First-principles data

* orthorhombic ScNbCo₂Sb₂ (Pmn2₁): DFT (PBEsol) (remark: without LO-TO splitting) highest optical phonon frequency at Γ 291 cm⁻¹
* trigonal Mo₃VS₃Se₅ (P3m1): r²SCAN+rVV10 DOS near EF (about ±0.4 eV) 0.192 states/eV per atom, electron spin polarization in an energy window around EF -16.72 %, largest atomic spin magnetic moment 1.024 μ_B
* orthorhombic FeVO₄ (Imma), neutral Vac_Fe defect, 24-atom cell: mTASK (remark: doubtful: the moment doesn't fit the electron count, so bands are partly filled on this k-mesh) total magnetization of the cell 3.414 μ_B, largest atomic spin magnetic moment 3.732 μ_B
* anti-CdI2-type Ti₂O, B_O defect, 1 in 9: DFT (PBEsol) DOS near EF (about ±0.4 eV) 0.581 states/eV per atom
* tetragonal MgLaZn₂In (I4̄m2), Ge_In defect, 1 in 5: HSE06 hybrid DFT DOS near EF (about ±0.4 eV) 0.401 states/eV per atom
* triclinic TiAuZnGa (P1̄): PBEsol+DMFT largest local d moment surviving at long times in the paramagnet 0.262 μ_B, maximum instantaneous local moment of a d shell 1.699 μ_B, mass enhancement factor 1.202
* tetragonal LaSnSe (I4/mmm): r2SCAN meta-GGA average volume per atom 28.7 A^3/atom
* triclinic CdHgZnSe₃ (P1): TASK calculated largest spacing between adjacent energy levels near the Fermi level 1.279 eV, calculated energy gap between occupied and unoccupied states 1.279 eV